Formula & System & Functional & Remark & Result \\
\hline
Si–Si bond cleavage in the silicon cluster model Si(SiH3)2F-SiH3 by HF2⁻ in the presence of NH4⁺ in aqueous solution & 3 further explicit waters, etchant at 1 mol/L, its parts already together, associative path & ωB97M-V/SMD//B3LYP-D4 & this method missed its lab check & reactant complex (RC) electronic energy relative to infinitely separated reactants -48.4 kJ mol⁻¹; electronic energy of the adduct intermediate relative to the separated reactants -41.9 kJ mol⁻¹; electronic energy of the second transition state relative to the separated reactants, Si-Si breaks and 2 H transfers 34.4 kJ mol⁻¹; electronic energy ΔE of the product complex referenced to the free reactants -152.6 kJ mol⁻¹ \\
Si–O bond cleavage in the low-k organosilicate cluster model Si(CH3)2(OH)–OSiH3 by HF2⁻ with NH4⁺ in aqueous solution & 3 further explicit waters, etchant at 1 mol/L, its parts already together, associative path & ωB97M-V/SMD//B3LYP-D4 & this method missed its lab check & reactant complex (RC) electronic energy relative to infinitely separated reactants -38.5 kJ mol⁻¹; electronic energy of the first saddle point (Si–F bond formation) measured from the separated reactants 9.3 kJ mol⁻¹; electronic energy of the adduct intermediate relative to the separated reactants 0.9 kJ mol⁻¹; E_elec(TS2, Si–O breaking and H transfer) − E_elec(separated reactants) 2.6 kJ mol⁻¹; electronic energy ΔE of the product complex referenced to the free reactants -42.0 kJ mol⁻¹ \\
the aqueous cleavage of the Ga-N bond of Ga(OH)F(H2O)-NHGa(OH)2(H2O) (a cluster model of GaN) by H2O2 (keeping its O-O bond) & 3 further explicit waters, etchant at 1 mol/L, a path on which the metal first binds the new group & ωB97M-V/SMD//B3LYP-D4 & this method missed its lab check; includes the metal's uptake of water; the metal may hold too few waters; forms with a further bridge, which can be much lower, were left out & reactant complex (RC) electronic energy relative to infinitely separated reactants -85.2 kJ mol⁻¹; electronic energy of the first saddle point (Ga–O bond making with H transfer) relative to the separated-reactant asymptote -31.7 kJ mol⁻¹; relative electronic energy of the intermediate with the bond uncleaved and a new ligand other than water at the metal center (separated reactants = 0) -70.1 kJ mol⁻¹; electronic energy of TS2 (Ga-N bond cleavage) relative to the separated reactants -17.5 kJ mol⁻¹; electronic energy ΔE of the product complex referenced to the free reactants -77.1 kJ mol⁻¹ \\
Si-H bond of Si(OSiH3)(SiH3)2-H, a cluster model of silicon's native oxide, cleaved in water by OH⁻ with N(CH3)4⁺ & 3 further explicit waters, etchant at 1 mol/L, its parts already together, associative path & ωB97M-V/SMD//B3LYP-D4 & this method missed its lab check & reactant complex (RC) electronic energy relative to infinitely separated reactants -30.4 kJ mol⁻¹; electronic energy of the first saddle point (Si–O bond making with H transfer) relative to the separated-reactant asymptote -31.7 kJ mol⁻¹; ΔE_elec of the first intermediate (adduct) vs. separated reactants -74.3 kJ mol⁻¹; electronic energy change from the isolated reactants to the second intermediate (bond cleaved, center bearing a new group) -33.8 kJ mol⁻¹; electronic energy of the third saddle point (H transfer) relative to the separated-reactant limit -32.8 kJ mol⁻¹; electronic energy ΔE of the product complex referenced to the free reactants -132.5 kJ mol⁻¹ \\